Q: What does rev-vdW-DF2 give for Se-site Sb in free-standing 2H-WSe2 single layer (remark: not checked against measurements)?
A: The E_form of the neutral defect relative to elemental solid Sb and solid Se is 2.19 eV.

Q: What does HSE give for phosphorus atom replacing selenium in a free-standing 1T-SnSe2 monolayer (remark: not checked against measurements)?
A: The formation energy when neutral (from black P and solid Se) is 2.10 eV.

Q: What does r2SCAN+rVV10 give for h-BN (monolayer, free-standing), defect: Bi_B (remark: depends on the cell's size; not checked against measurements)?
A: The neutral defect formation energy (solid bismuth and α-boron references) is 5.40 eV.

Task: estimate the HSE result for the Ru adatom defect in free-standing monolayer MoS2 (2H phase) (remark: a hybrid suits the metal reservoir poorly; not checked against measurements).
Answer: formation energy of the neutral defect relative to hcp Ru 3.35 eV

Task: estimate the rev-vdW-DF2 result for OH on S's site in free-standing monolayer 1T-HfS2 (remark: depends on the cell's size; not checked against measurements).
Answer: formation energy when neutral (from O2 gas, H2 gas and α-S) -1.79 eV

Task: estimate the HSE result for an adatom of P on free-standing monolayer phosphorene (remark: not checked against measurements).
Answer: formation energy when neutral (from black P) 1.71 eV and formation energy when neutral (with P from the monolayer itself) 1.71 eV

Task: estimate the HSE result for titanium atom replacing hafnium in a free-standing 1T-HfSe2 monolayer (remark: a lower bound, as the guest's own compounds aren't counted; not checked against measurements).
Answer: neutral defect formation energy under Hf-rich conditions, with μ_Ti referenced to hcp Ti 0.90 eV and neutral defect formation energy under Se-rich conditions, with μ_Ti referenced to hcp Ti -3.75 eV

Q: What does HSE give for interstitial C inside the layer in free-standing monolayer 1T-PtSe2 (remark: the same atoms are lower as another defect; a hybrid suits the metal reservoir poorly; not checked against measurements)?
A: The formation energy when neutral (from graphite) is 4.04 eV.

Q: What does r2SCAN+rVV10 give for Pt on Se's site in free-standing monolayer 2H-MoSe2 (remark: a lower bound, as the guest's own compounds aren't counted; not checked against measurements)?
A: The formation energy of the neutral defect, Mo-rich, relative to face-centred cubic Pt is 1.99 eV and the formation energy of the neutral defect, Se-rich, relative to face-centred cubic Pt is 3.01 eV.

Q: What does HSE give for Mo-site Mg in free-standing 2H-MoTe2 single layer (remark: a lower bound, as the guest's own compounds aren't counted; not checked against measurements)?
A: The neutral defect formation energy under Mo-rich conditions, with μ_Mg referenced to hcp Mg is 2.31 eV and the neutral defect formation energy under Te-rich conditions, with μ_Mg referenced to hcp Mg is 1.31 eV.

Task: estimate the rev-vdW-DF2 result for S on Ga's site in free-standing monolayer GaS (remark: not checked against measurements).
Answer: formation energy when neutral (from α-S and solid Ga) 3.06 eV, neutral defect formation energy (Ga-rich) 4.34 eV and neutral defect formation energy (S-rich) 1.78 eV

Task: estimate the r2SCAN+rVV10 result for substitutional defect (N2)_S in an unsupported 2H-WS2 monolayer (remark: the same atoms are lower as another defect; a lower bound, as the guest's own compounds aren't counted; not checked against measurements).
Answer: formation energy at q = 0 under tungsten-rich conditions with N2 gas as the nitrogen source 2.06 eV and formation energy at q = 0 under sulfur-rich conditions with N2 gas as the nitrogen source 3.34 eV